Crystal & Case & Functional & Remark & Lowest-energy charge state with the Fermi level at the Si0.5Ge0.5 valence band edge [e] & q(EF = E_CBM), Si0.5Ge0.5 [e] \\
\hline
silicon vacancy near the interface of SiO2 with the (001) surface of relaxed Si0.5Ge0.5 & z = 8.9 Å into Si0.5Ge0.5, with z = 0 at interface 2, site surrounded by 2 Ge and 2 Si nearest neighbours & TASK & one site in one model; shallow levels aren't counted & 0.00 & -2 \\